Computed values

r²SCAN predicts that Th diffusion along the coincidence interface of Ir(111) with TiN(001) (16:11 coincidence cell, rotation angle 4.3°, TiN strained by 3.6% and 0.3%) (remark: this method missed its lab check; an idealized interface) has an energy of the substitutional Th above the most stable state of Th there of 0.00 eV and an energy of the pair of substitutional Th and a vacancy on Ir sites above the most stable state of Th there of 0.12 eV.

r²SCAN gives Th diffusion along the coincidence interface of Ir(111) with N-terminated wurtzite AlN(000-1) (4:3 coincidence cell, rotation angle 30°, AlN strained by 1% and 1%) (remark: this method missed its lab check; an idealized interface) an energy of the substitutional Th above the most stable state of Th there of 0.51 eV, an energy of the pair of substitutional Th and a vacancy on Ir sites above the most stable state of Th there of 0.00 eV and an energy of the Th interstitial or interstitialcy above the most stable state of Th there of 1.07 eV.